Simulation summary

| Crystal | Symmetry | Case | Theory | Remark | Result |
|---|---|---|---|---|---|
| Na3Tm2InSe6 | C2/m | Mn incorporated on the In sublattice | r2SCAN+rVV10 with HSE06 band edges | 4f levels left out | transition level above valence band (0/-1) 0.89 eV; transition level below conduction band (0/-1) 1.31 eV |
| LaZn deposited on β-Ga2O3(001) | - | - | r2SCAN with HSE06 band edges | this method failed its lab check | electron barrier -0.24 eV |